Calculated properties

DFT (PBE) run on Fe-Co-Ni compound Fe3Co2Ni (space group P4/mmm), (110) facet, 4.1 Å thick layer finished: density of states within about 0.2 eV of the Fermi level = 0.677 states/eV per atom, spin polarisation near the Fermi level = -58.23 %, largest spin moment on one atom = 2.921 μB